beta-gallium(III) oxide (C2/m, #12), Zn_{Ga}-N_{O} associate, charge +3, spin 1/2, on the Ga site with 4 O at a mean 1.84 Å and the O site with 3 Ga at a mean 1.91 Å, about Cs symmetry, nucleus: Ga with 6 O at 1.86 to 2.25 Å, 2.62 Å from the atom with the most spin / r2SCAN on HSE06 geometries (remark: the sign means little, as η is near 1) / nuclear quadrupole coupling constant (NQCC) of gallium-69: -34.0 MHz
wurtzite gallium nitride, Fe_{Ga}-B_{Ga} associate, charge -1, spin 2, about C1 symmetry, nucleus: Ga with 4 N at 1.92 to 1.96 Å, 3.18 Å from the atom with the most spin / PBEsol on HSE06 geometries / nuclear quadrupole coupling constant (NQCC) of gallium-69: -7.62 MHz / local spin population from Voronoi analysis: 0.009 electrons